| compound | system | functional | remark | result |
|---|---|---|---|---|
| freestanding (100)-oriented antipolar Pbca ZrO$_{2}$ thin film with a thickness of 6 cation layers | indexed on a 10.1 × 5.3 × 5.1 Å cell, at -3% biaxial strain, bare | r2SCAN+rVV10 | not checked against measurements; it may have no barrier to the lower form; only metastable | average cation Bader charge in cation layer 1 (counted from the surface with the higher vacuum level) 2.60 e; average cation Bader charge in cation layer 2 (counted from the surface with the higher vacuum level) 2.66 e; average cation Bader charge in cation layer 3 (counted from the surface with the higher vacuum level) 2.66 e; average cation Bader charge in cation layer 4 (counted from the surface with the higher vacuum level) 2.67 e; average cation Bader charge in cation layer 5 (counted from the surface with the higher vacuum level) 2.66 e; average cation Bader charge in cation layer 6 (counted from the surface with the higher vacuum level) 2.60 e |
| a free-standing (101) film of 8 cation layers cut from polar orthorhombic (Pca21) Hf0.5Zr0.5O2 | polar axis c, Hf and Zr in alternate planes, at -3% biaxial strain, bare | r2SCAN+rVV10 | not checked against measurements; it may have no barrier to the lower form; only metastable | mean cation q$_{Bader}$ (cation layer 1 from the +P face) 2.57 e; mean cation q$_{Bader}$ (cation layer 2 from the +P face) 2.64 e; mean cation q$_{Bader}$ (cation layer 3 from the +P face) 2.64 e; mean cation q$_{Bader}$ (cation layer 4 from the +P face) 2.66 e; mean cation q$_{Bader}$ (cation layer 5 from the +P face) 2.67 e; mean cation q$_{Bader}$ (cation layer 6 from the +P face) 2.67 e |
| freestanding (100)-oriented film of GeO$_{2}$ in the α-PbO$_{2}$ structure (Pbcn, 12 cation layers thick) | indexed on a 4.3 × 5.3 × 4.8 Å cell, bare | r2SCAN+rVV10 | not checked against measurements | cation Bader charge averaged over cation layer 1 on both sides (layer 1 = outermost) 2.46 e; cation Bader charge averaged over cation layer 2 on both sides (layer 1 = outermost) 2.58 e; cation Bader charge averaged over cation layer 3 on both sides (layer 1 = outermost) 2.58 e; cation Bader charge averaged over cation layer 4 on both sides (layer 1 = outermost) 2.58 e; cation Bader charge averaged over cation layer 5 on both sides (layer 1 = outermost) 2.58 e; cation Bader charge averaged over cation layer 6 on both sides (layer 1 = outermost) 2.58 e |
| freestanding HfO$_{2}$ membrane with (101) faces and 8 cation layers, derived from the tetragonal P42/nmc polymorph | indexed on a 3.6 × 3.6 × 5.2 Å cell, with 4 H2O taken up on each face per 45 Å² cell | r2SCAN+rVV10 | not checked against measurements; it may have no barrier to the lower form; only metastable | cation Bader charge averaged over cation layer 1 on both sides (layer 1 = outermost) 2.67 e; cation Bader charge averaged over cation layer 2 on both sides (layer 1 = outermost) 2.68 e; cation Bader charge averaged over cation layer 3 on both sides (layer 1 = outermost) 2.67 e; cation Bader charge averaged over cation layer 4 on both sides (layer 1 = outermost) 2.68 e |
| free-standing 6-cation-layer (10$\bar{1}$1) slab of hexagonal P-3m1 La$_{2}$O$_{3}$ | indexed on a 3.9 × 3.9 × 6.1 Å cell, 2×1 cell, with 3 H2O taken up on each face per 55 Å² cell | r2SCAN+rVV10 | not checked against measurements | cation Bader charge averaged over cation layer 1 on both sides (layer 1 = outermost) 2.14 e; cation Bader charge averaged over cation layer 2 on both sides (layer 1 = outermost) 2.09 e; cation Bader charge averaged over cation layer 3 on both sides (layer 1 = outermost) 2.08 e |